Simulation summary

At the r2SCAN level, ZnTaNbO₆ (P-31c) shows an average electron effective mass of 1.20 mₑ.